Simulation summary

## the gas-phase reaction CH3NHCHCH2 → CH3NCHCH2 + H
r2SCAN+rVV10//PBE0-D3(BJ) results
remark: not checked against measurements
molar reaction enthalpy at 298 K: 336.1 kJ mol⁻¹

## formation of [TaF₂(OH)₄]⁻ and H₂O from [TaF(OH)₅]⁻ and HF in aqueous media
PBE0-D3(BJ)/SMD//B3LYP-D4 with 12 explicit outer waters results
remark: not checked against measurements, and ωB97M-V/SMD's mean absolute error on binding constants is 1.8 log units
logarithmic equilibrium constant log K at 25 °C: 6.6

## interstitial F at a high-Σ asymmetric grain boundary in bcc Mo (Σ75, (3 4̄ 0)/(2 1̄1 10), 52.2°), site ranked 16 of 129 by stability with a machine-learned interatomic potential (1 = most stable), 0.67 solute atoms/nm²
PBEsol + Landauer transport results
remark: the same calculation in r2SCAN missed its lab check on pure metals' clean boundaries
added area-specific resistance vs. the undoped boundary: 0.009 fΩ m²
RA product: 0.915 fΩ m²
R̄ (incident from (3 4̄ 0) grain): 53.0 %
R̄ (incident from (2 1̄1 10) grain): 52.3 %
area-normalized Landauer conductance: 0.5756 ×10¹⁵ S/m²

## corundum (aluminum oxide), point defect Agᵢ
r2SCAN with HSE06 band edges results
remark: a lower state may be missing; the guest may have taken a host atom's site; such peaks were too low in GaN
emission peak energy for radiative electron capture in charge state +2: 3.97 eV